Formula  Symmetry  Case  Theory  Remark  Result
Ag2Cd3P10  R3m  Cd vacancy, in the growth that favours it most  r²SCAN with HSE06 band edges  further charges may be stable  E$_f$(q = 0, E$_F$ = E$_{VBM}$) 1.53 eV; E$_f$(q = -1, E$_F$ = E$_{VBM}$) 2.42 eV; E$_f$(q = -2, E$_F$ = E$_{VBM}$) 3.26 eV
Be$_2$Ge$_2$As$_3$P  No. 5  antimony substitutional on germanium, under the most favorable growth conditions for the defect  r²SCAN with HSE06 band edges  -  E$_f$(q = +1, E$_F$ = E$_{VBM}$) 0.42 eV; E$_f$(q = 0, E$_F$ = E$_{VBM}$) 1.56 eV